DFT results

Q: What does r2SCAN+rVV10 give for AgBeCl3 (space group P21/c, no. 14)?
A: The average Bader volume of Ag is 21.4 Å^3, the average Bader volume of Be is 1.8 Å^3 and the average Bader volume of Cl is 29.2 Å^3.

Q: What does DFT-r2SCAN give for Sc5AlSn3 (space group P63/mcm)?
A: The average Bader volume of Sc is 13.0 Å^3, the average Bader volume of Al is 24.2 Å^3 and the average Bader volume of Sn is 36.4 Å^3.

Q: What does DFT-r2SCAN give for PuPt (space group Cmcm, no. 63)?
A: The average Bader volume of Pu is 20.9 Å^3 and the average Bader volume of Pt is 25.4 Å^3.

Q: What does DFT-r2SCAN give for D019 YMg3 (space group P63/mmc)?
A: The average Bader volume of Y is 23.1 Å^3 and the average Bader volume of Mg is 25.7 Å^3.

Q: What does r2SCAN+U give for Na4BaCu3F12 (space group Im-3, no. 204)?
A: The average Bader volume of Na is 7.3 Å^3, the average Bader volume of Ba is 23.3 Å^3, the average Bader volume of Cu is 11.3 Å^3 and the average Bader volume of F is 14.3 Å^3.

Task: estimate the DFT-r2SCAN result for α-Cs2MoO4 (space group Pnma, no. 62).
Answer: average Bader volume of Cs 36.2 Å^3, average Bader volume of Mo 11.2 Å^3 and average Bader volume of O 19.7 Å^3

Q: What does r2SCAN+rVV10 give for Cs2TiCl2F4 (space group C2/m, no. 12)?
A: The average Bader volume of Cs is 35.9 Å^3, the average Bader volume of Ti is 7.0 Å^3, the average Bader volume of Cl is 30.2 Å^3 and the average Bader volume of F is 16.2 Å^3.

Task: estimate the r2SCAN+U result for inverse trirutile Cr2WO6 (space group P42/mnm).
Answer: average Bader volume of Cr 7.7 Å^3, average Bader volume of W 8.5 Å^3 and average Bader volume of O 11.6 Å^3

Task: estimate the r2SCAN+rVV10 result for C15H13N3 (space group P21, no. 4).
Answer: average Bader volume of C 10.9 Å^3, average Bader volume of H 6.3 Å^3 and average Bader volume of N 12.5 Å^3

Task: estimate the DFT-r2SCAN result for P2Te2O9 (space group Cc, no. 9).
Answer: average Bader volume of P 2.8 Å^3, average Bader volume of Te 15.5 Å^3 and average Bader volume of O 15.0 Å^3

Task: estimate the DFT-r2SCAN result for La2Ni5Zn5 (space group Pmmm, no. 47).
Answer: average Bader volume of La 21.0 Å^3, average Bader volume of Ni 15.2 Å^3 and average Bader volume of Zn 14.0 Å^3

Q: What does DFT-r2SCAN give for ordered YGa0.5Al1.5 (space group Pmm2, no. 25)?
A: The average Bader volume of Y is 16.7 Å^3, the average Bader volume of Ga is 28.4 Å^3 and the average Bader volume of Al is 21.0 Å^3.